{"compound": "LaCu2F6", "space_group": "C2/m", "system": "(010) surface, 4.1 Å film", "method": "r²SCAN", "surface energy [J/m2]": 0.39}
{"compound": "tetragonal Au1 Co1 N1 Sr2", "space_group": "P4/mmm, No. 123", "system": "neutral point defect Co_Au, 30-atom cell, from the pure elements", "method": "PBEsol", "defect formation energy [eV]": 3.05}
{"compound": "Cr3C2", "space_group": "Cmcm", "system": "W substituting for Cr (site 1 of 2), 1 in 18", "method": "r²SCAN", "density of states within about 0.4 eV of the Fermi level [states/eV per atom]": 0.726}
{"compound": "triclinic Mg2 S1 Se4 Zn3", "space_group": "P1, No. 1", "method": "PET-MAD-S 1.6 (machine-learned potential)", "energy of formation [eV/atom]": -1.13}
{"compound": "(11-20)-oriented hexagonal Pt1 Sc1 Sn1 surface", "space_group": "P63mc, No. 186", "system": "9.0 Å film", "method": "rev-vdW-DF2", "remark": "doubtful: it includes the strain energy of another functional's geometry", "surface energy [J/m2]": 1.49}
{"compound": "tetragonal C4 Ta4 Ti1", "space_group": "I4/m, No. 87", "method": "PBEsol+DMFT", "largest lasting moment of a d shell in the paramagnet [μB]": 0.192}
{"compound": "2H-WTe2", "system": "point defect Sb_Te, 1 in 16", "method": "rev-vdW-DF2", "substitution energy [eV]": 1.17}
{"compound": "ZrNbMn4", "space_group": "P-3m1", "method": "PBEsol", "calculated band gap [eV]": 0.00}